{"formula": "Ta at the Σ3 symmetric tilt boundary with (112) boundary plane and [1-10] tilt axis in fcc Rh", "case": "substitutional at a Rh site 0.5 Å from the GB plane, one solute per 0.71 nm²", "xc": "r²SCAN", "remark": "this method missed its lab check", "solute binding energy relative to a substitutional site in bulk Rh, negative if bound [eV]": 0.20}